DFT results

r2SCAN predicts that a N vacancy in gallium(III) nitride (GaN) (energetically preferred configuration in each charge state) (remark: not checked against measurements) has a relaxation volume (charge +1, Fermi level at the valence band top) of -0.8 Å³, a relaxation volume (charge +1, Fermi level at the conduction band bottom) of 4.9 Å³, a slope of the formation energy with tensile biaxial strain in the (001) plane (charge +1, Fermi level at the valence band top) of -9 meV/% and a slope of the formation energy with tensile strain under uniaxial stress along [100] (charge +1, Fermi level at the valence band top) of -3 meV/%.

DD-r²SCAN gives a Sc substitutional on Mg in magnesia (MgO) (energetically preferred configuration in each charge state) (remark: not checked against measurements) a relaxation volume (charge 0) of 6.6 Å³.

r2SCAN predicts that Li in an interstitial position in tetragonal rutile stannic oxide (in the most stable geometry along its diffusion pathway) (remark: not checked against measurements) has a relaxation volume (charge +1, Fermi level at the valence band top) of 4.2 Å³ and a relaxation volume (charge +1, Fermi level at the conduction band bottom) of 12.8 Å³.

HSE06 predicts that a W substitutional on Al in α-aluminum oxide (energetically preferred configuration in each charge state) (remark: not checked against measurements) has a relaxation volume (charge +1, Fermi level at the valence band top) of 8.8 Å³ and a relaxation volume (charge +1, Fermi level at the conduction band bottom) of 17.0 Å³.

HSE06 predicts that Sn in an interstitial position in sinoite (disilicon dinitride oxide) (in the most stable geometry along its diffusion pathway) (remark: not checked against measurements) has a relaxation volume (charge +2, Fermi level at the valence band top) of 6.5 Å³ and a relaxation volume (charge +2, Fermi level at the conduction band bottom) of 25.1 Å³.

r2SCAN predicts that a Si vacancy in zinc-blende SiGe [F-43m] (atomically ordered alloy, global-minimum geometry for each charge state q) (remark: the spin is unsure; not checked against measurements) has a relaxation volume (charge -1, Fermi level at the valence band top) of -11.7 Å³, a relaxation volume (charge -1, Fermi level at the conduction band bottom) of -8.9 Å³, a slope of the formation energy with tensile biaxial strain in the (001) plane (charge -1, Fermi level at the valence band top) of 80 meV/%, a slope of the formation energy with tensile strain under uniaxial stress along [110] (charge -1, Fermi level at the valence band top, minimum over orientations) of 34 meV/% and a slope of the formation energy with tensile strain under uniaxial stress along [110] (charge -1, Fermi level at the valence band top, maximum over orientations) of 44 meV/%.

PBEsol predicts that a Si vacancy in nickel disilicide (NiSi2) [Fm-3m] (remark: not checked against measurements) has a relaxation volume of -8.4 Å³, a slope of the formation energy with tensile biaxial strain in the (001) plane of 48 meV/% and a slope of the formation energy with tensile strain under uniaxial stress along [100] of 14 meV/%.

HSE06 predicts that Si in an interstitial position in aluminum nitride (AlN) (in the most stable geometry along its diffusion pathway) (remark: a rival form or path lies close; not checked against measurements) has a relaxation volume (charge 0) of 22.1 Å³.

HSE06 predicts that a defect pair of a C substitutional on Si and Cu in an interstitial position in quartz (silicon dioxide) [P3221] (energetically preferred configuration in each charge state) (remark: not checked against measurements) has a relaxation volume (charge +2, Fermi level at the valence band top) of -14.0 Å³ and a relaxation volume (charge +2, Fermi level at the conduction band bottom) of 19.7 Å³.

r2SCAN gives Zn on Si's site next to interstitial Na in diamond cubic Si [Fd-3m] (in its lowest form at each charge) a relaxation volume (charge -1, Fermi level at the valence band top) of 15.5 Å³, a relaxation volume (charge -1, Fermi level at the conduction band bottom) of 18.3 Å³, a slope of the formation energy with tensile biaxial strain in the (001) plane (charge -1, Fermi level at the valence band top) of -118 meV/%, a slope of the formation energy with tensile strain under uniaxial stress along [110] (charge -1, Fermi level at the valence band top, minimum over orientations) of -57 meV/% and a slope of the formation energy with tensile strain under uniaxial stress along [110] (charge -1, Fermi level at the valence band top, maximum over orientations) of -54 meV/%.

r2SCAN predicts that a Ni vacancy in CsCl-type nickel monoaluminide (remark: not checked against measurements) has a relaxation volume of -3.0 Å³, a slope of the formation energy with tensile biaxial strain in the (001) plane of 24 meV/% and a slope of the formation energy with tensile strain under uniaxial stress along [100] of 7 meV/%.

HSE06 gives a Sn substitutional on Ga in monoclinic gallium(III) oxide (energetically preferred configuration in each charge state) (remark: not checked against measurements) a relaxation volume (charge +1, Fermi level at the valence band top) of 6.2 Å³, a relaxation volume (charge +1, Fermi level at the conduction band bottom) of 13.6 Å³, a slope of the formation energy with tensile biaxial strain in the (001) plane (charge +1, Fermi level at the valence band top) of -100 meV/% and a slope of the formation energy with tensile strain under uniaxial stress along [100] (charge +1, Fermi level at the valence band top) of -15 meV/%.